First-principles data

ThCr2Si2-type BaCu2S2 | HSE | net magnetization 0.0 μB/atom
Mn5 O6 [C2, no. 5] | r2SCAN+U (remark: the magnetic order is undecided) | net magnetization 1.2 μB/atom
Cr4Si3F24 [R-3] | r2SCAN+U+rVV10 | net magnetization 0.2 μB/atom
Mg3Mn2Cr2Se7 [C2/m] | r2SCAN+rVV10 | net magnetization 0.0 μB/atom
Co1 Cr3 Sb4 [P63/mmc, no. 194] | GGA-PBE | net magnetization 0.1 μB/atom
K2 N2 Si1 [Ibam, no. 72] | HSE | net magnetization 0.0 μB/atom
Cr1 F3 Na1 [C2/c, no. 15] | r2SCAN+rVV10 | net magnetization 0.0 μB/atom
K4 Nb4 O17 V2 [P3m1, no. 156] | r²SCAN | net magnetization 0.0 μB/atom
F2 Na1 [I4/mmm, no. 139] | GGA-PBE | net magnetization 0.0 μB/atom
NiAlF6 [P-1] | r2SCAN+U | net magnetization 0.1 μB/atom
Bi1 Mn1 O5 V1 [P-1, no. 2] | r2SCAN+rVV10 | net magnetization 0.0 μB/atom
NiAsSe [P213] | r²SCAN | net magnetization 0.0 μB/atom